Computed values

Compound, Symmetry, Functional, Net moment [μB per atom]
LiMnP2O7, "P2_1, #4", r²SCAN, 0.36
LuMn2Si2, "I4/mmm, #139", SCAN, 0.88